According to LAK with a full core hole on r²SCAN geometries, an O atom (neighbours Ga at 1.86 Å (which has 4 O), Ga at 1.88 Å (4 O), In at 2.13 Å (5 O)) in amorphous InGaZnO4 of low density (5.53 g/cm³) (defect-free, quenched sample 4, 1 eV broadening, energy scale calibrated to ZnO's measured peak) (remark: not checked against measurements; a learned potential made the glass) has a peak cross-section of the O K-edge absorption (the only peak) of 1.28 Mb.